compound; space group; method; result
tetragonal Co₅Si₃; I4/mcm; DFT (r2SCAN); ΔE_f -0.29 eV per atom
orthorhombic BaPbCr₂O₅; Pnma; r2SCAN+U; "largest site-resolved magnetic moment 2.36 μB; μ_0M 0.00 T; energy gain of the FM state over the most stable alternative spin configuration -45 meV per magnetic atom"
monoclinic ScCrF₅; C2/c; r2SCAN+U; ΔE_f -3.57 eV per atom
monoclinic CuNbO₄; P2/c; DFT (r2SCAN); "largest site-resolved magnetic moment 1.02 μB; μ_0M 0.00 T; energy gain of the FM state over the most stable alternative spin configuration -33 meV per magnetic atom"
rhombohedral In₄Sb₃; R3m; r2SCAN+rVV10; "density 6.05 g cm⁻³; ΔE vs. competing phases 70 meV per atom; cohesive energy per atom 2.80 eV per atom; density of states at the Fermi level 0.28 per eV per atom"
trigonal NaTlFeSc₂S₅; P3m1; DFT (r2SCAN); "largest site-resolved magnetic moment 3.21 μB; μ_0M 0.00 T; energy gain of the FM state over the most stable alternative spin configuration -108.9 meV per magnetic atom"
tetragonal Ti₅Co₈Cu₂In₅; I4/m; DFT (r2SCAN); "shear modulus 78 GPa; modulus of elasticity in tension 198 GPa"
Na2Fe2Ru2O9; P-3c1; DFT (r2SCAN); "shear modulus 54 GPa; modulus of elasticity in tension 144 GPa"